## R8 Si(112̄0) surface in R3̄, 16.4 Å thick hydrogen-passivated film
PET-OMAD-S (machine-learned potential) results
surface formation energy with respect to the bulk and H₂ molecules: 0.171 J m⁻²

## zinc-blende Si₀.₅Ge₀.₅(110) surface, 21.5 Å thick hydrogen-passivated film
PBEsol results
surface formation energy with respect to the bulk and H₂ molecules: 0.307 J m⁻²

## wurtzite SiC(101̄0) surface, 13.4 Å thick hydrogen-passivated film
PET-OMat-S (machine-learned potential) results
surface formation energy with respect to the bulk and H₂ molecules: -0.154 J m⁻²

## diamond-cubic Ge in Fd-3m, (110) surface, 8.0 Å film, hydrogen-capped
PBE results
surface formation energy with respect to the bulk and H₂ molecules: 0.377 J m⁻²